Crystal	Case	Functional	Remark	log₁₀ of the uptake-rate ratio of oxidized Cu to SiOCH at 150 °C	log₁₀ of the uptake-rate ratio of oxidized Cu to SiOCH at 250 °C	log₁₀ of the uptake-rate ratio of oxidized Cu to SiOCH at 350 °C
(100)-oriented Cu2O carrying 5.6 OH/nm² in bridge sites (simulating copper's native oxide) relative to methyl-capped amorphous SiO2 carrying 2.8 Si-CH3 and 1.4 residual OH per nm² (simulating SiOCH)	initial uptake of bis(ethylcyclopentadienyl)ruthenium after the inhibitor bis(dimethylamino)dimethylsilane (100 Pa; a full layer wherever it stays), precursor partial pressure 10 Pa	transition-state theory on rev-vdW-DF2//r²SCAN+rVV10 (no better than guessing on published processes)	this method missed its lab check on sticking probabilities; first steps on ideal surfaces, not a film's selectivity; one patch of a glass that a learned potential made; the slab may have a lower form; this approach missed its lab check on selectivity; uptake on SiOCH may be too high; uptake on oxidised Cu is rough	15.9	12.0	9.5